At the DFT (r2SCAN) level, Ti3Os5Ge2 (space group I4/m, #87) shows a bulk modulus of 274 GPa.
At the r2SCAN+rVV10 level, Ta2Co2GaSb (space group Pmc21) shows a bulk modulus of 164 GPa.
According to DFT (r2SCAN), HfIr5Ga2 (space group P4/mmm, #123) has a bulk modulus of 274 GPa.
According to DFT (r2SCAN), YNb3O6 (space group R-3, #148) has a bulk modulus of 120 GPa.
At the DFT (r2SCAN) level, LaNi4Si (space group Cmmm, #65) shows a bulk modulus of 148 GPa.
According to DFT (r2SCAN), lithium oxide (space group P4_2/mnm, #136) has a bulk modulus of 71 GPa. Experimentally, Li2O (anti-fluorite, Fm-3m) has a bulk modulus of 90 GPa.
According to r2SCAN+rVV10, LiZnBeAlSe4 (space group Pc, #7) has a bulk modulus of 57 GPa.
According to r2SCAN+U, TaVO5 (space group Pnma, #62) has a bulk modulus of 124 GPa.
At the DFT (r2SCAN) level, Ba2As7I (space group P2_13, #198) shows a bulk modulus of 25 GPa.
According to DFT (r2SCAN), Tl4In2Cr3Hf3Se16 (space group P2, #3) has a bulk modulus of 33 GPa.
At the DFT (r2SCAN) level, Mn12Tl3Al14 (space group P4/mmm, #123) shows a bulk modulus of 63 GPa.
At the DFT (r2SCAN) level, HfNi5Pt5ZnAl8 (space group I-4, #82) shows a bulk modulus of 187 GPa.
According to DFT (r2SCAN), Ru2TiGe (space group Fm-3m) has a bulk modulus of 250 GPa.
According to r2SCAN+rVV10, Zn3Se2S (space group Imm2, #44) has a bulk modulus of 72 GPa.
According to DFT (r2SCAN), Zn2GaO3F (space group P4_1, #76) has a bulk modulus of 158 GPa.
At the r2SCAN+rVV10 level, Ba2Sr2Sn3O10 (space group Cmce, #64) shows a bulk modulus of 147 GPa.